amorphous indium zinc oxide with an atomic In:Zn ratio of 1:2, O atom (bonded to 4 Zn; 3.82 Å from the defect) at an O vacancy with one H 2.5 Å away (charge -1; as H on metal; the missing O was bonded to 1 In and 3 Zn; the metals nearest to the vacant site are In at 1.6 Å, Zn at 1.8 Å, Zn at 1.8 Å, Zn at 2.1 Å and In at 3.4 Å) / HSE06 on r2SCAN geometries (remark: such values missed their lab check; a learned potential made the glass; it may ionize in a larger cell; metals trap two of the electrons, and in HSE06 such forms are almost never as stable as charge +1) / ¹⁷O C_Q: 2.83 MHz
a-InGaZnO (In:Ga:Zn = 10:1:1), O atom (bonded to 3 In and 1 Zn; 2.87 Å from the defect) at interstitial H (charge -1; as H on metal; nearest metals In at 1.8 Å, Zn at 2.7 Å, In at 2.9 Å, In at 3.3 Å and Ga at 3.3 Å) / LAK on r2SCAN geometries (remark: such values missed their lab check; a learned potential made the glass; the structure isn't a minimum in HSE06; usually not the lowest form at this charge) / ¹⁷O C_Q: 1.62 MHz
amorphous gallium zinc oxide with an atomic Ga:Zn ratio of 2:1, O atom (bonded to 3 Ga; to 4 Ga without the defect; 2.48 Å from the defect) at an O vacancy holding one H (charge +1; as H on metal; the missing O was bonded to 2 Ga and 1 Zn; nearest metals Ga at 1.6 Å, Zn at 1.9 Å, Ga at 2.1 Å, Zn at 3.4 Å and Zn at 3.7 Å) / HSE06 on r2SCAN geometries (remark: such values missed their lab check; a learned potential made the glass) / ¹⁷O C_Q: 4.14 MHz
amorphous indium gallium oxide with an atomic In:Ga ratio of 1:5, O atom (bonded to 3 Ga; 3.05 Å from the defect) at an O vacancy holding one H (charge +1; as H on metal; the missing O was bonded to 4 Ga; nearest metals Ga at 1.9 Å, Ga at 2.2 Å, Ga at 2.3 Å, Ga at 2.5 Å and Ga at 3.3 Å) / HSE06 on r2SCAN geometries (remark: such values missed their lab check; a learned potential made the glass; the sign means little, as η is near 1) / ¹⁷O C_Q: -5.22 MHz